{"formula": "Sn3Bi6Sb2As", "sg": "No. 12", "xc": "optPBE-vdW", "remark": "doubtful: the cell and its end members may not have kept one structure", "SnBi2Sb–SnBi2As mixing energy (R-3m endmembers as reference) [meV/atom]": 3.119}